Computed values

HSE06 hybrid DFT run on TiNi₂Si (space group P6₃/mmc) finished: calculated Eg = 0.00 eV